PBEsol gives gallium incorporated on the silicon sublattice (Ga(Si)) in Al5Si [P31m, #157] (1 out of 12) a density of electronic states g(E) within roughly 0.4 eV on either side of the Fermi level of 0.442 states/eV per atom. r2SCAN gives AlLa2Ru2 [C2/c, #15] a density of electronic states g(E) within roughly 0.4 eV on either side of the Fermi level of 0.539 states/eV per atom, a shear modulus (VRH average) of 30.16 GPa, a Hill-averaged Young's modulus of 80.84 GPa, a Poisson's ratio (Hill) of 0.340, a polycrystalline longitudinal sound velocity of 4.056 km s⁻¹ and a polycrystalline transverse sound velocity of 1.997 km s⁻¹. r2SCAN predicts that the Mg2SSe2Zn (100) surface [Cmc21, #36] (6.2 Å slab) has a surface energy σ of 0.6 J/m². HSEsol gives the C2GeSi5 (11-20) surface [P3m1, #156] (8.4 Å slab) a calculated direct band gap of 0.685 eV. r²SCAN+D3(BJ) gives sulfur incorporated on the bromine sublattice (S(Br)) in Br2I4PtRb2 [I4/mmm, #139] (1 out of 8) a ΔE_sub of 2.0 eV. HSE06 predicts that a (010) film of I5InTl4 (ca. 10 Å thick, outermost indium exchanged for sodium) has a calculated direct band gap of 2.621 eV. r²SCAN+SOC predicts that tellurium incorporated on the iodine sublattice (Te(I)) (site 2 of 3) in ClI2Zr [Amm2, #38] (1 out of 16) (remark: doubtful: it includes the strain energy of another functional's geometry) has a ΔE_sub of 0.4 eV. HSE06 gives the (0001) surface of CuZnAs [P-3m1] (7.2 Å film) a work function φ of 5.3 eV. r2SCAN predicts that the In2S2Se (001) surface [C2/c, #15] (14.9 Å slab) has a calculated band gap of 1.2 eV. PBEsol predicts that B3Pd7 [P63mc, #186] has a density of electronic states g(E) within roughly 0.4 eV on either side of the Fermi level of 0.343 states/eV per atom. optPBE-vdW gives the Mg3PdPt (010) surface [Cmcm, #63] (15.9 Å slab) a work function φ of 3.0 eV. PET-OMat-S+D3(BJ) (machine-learned potential) gives AlAs4Ga2In2Sb [Cm, #8] a volume per atom of 26 Å³/atom. HSE06 predicts that BrCl2LiMg [P21/m, #11] has a shortest interatomic distance d_min of 2.381 Å. r2SCAN predicts that rhodium incorporated on the platinum sublattice (Rh(Pt)) (site 1 of 2) in Pt3Te8Ti [P-3m1, #164] (1 out of 12) has a density of electronic states g(E) within roughly 0.4 eV on either side of the Fermi level of 0.464 states/eV per atom. r²SCAN+D3(BJ) predicts that the (11-20) surface of HfNbWC3 [P3m1] (4.7 Å film) has a work function φ of 3.9 eV. rVV10 predicts that a sheet of Sn5S6Se4 [C2/m] (2 layers) has an IP of 6.3 eV.